DFT results

CoRu7 [P-6m2] by DFT (r2SCAN) (remark: without LO-TO splitting) → highest zone-center phonon 257 cm-1
AgNiGaF6 [P-31c], 300 K by r²SCAN+U → lattice thermal conductivity 2.0 W/(m K), isotopically pure lattice thermal conductivity 2.1 W/(m K), lattice thermal conductivity in 100 nm grains 1.8 W/(m K), lattice thermal diffusivity 0.79 mm²/s, isochoric heat capacity 2.60 MJ/(m³ K), heat capacity weighted anharmonic linewidth percent of frequency 3.0
MnPdAsO6 [C2/c] by r²SCAN+U and HSE06 → highest polar longitudinal frequency 726 cm-1
AsP5 [Cm], 300 K by r²SCAN+rVV10 → frequency below which heat is carried (50%) 77 cm-1, frequency below which heat is carried (90%) 172 cm-1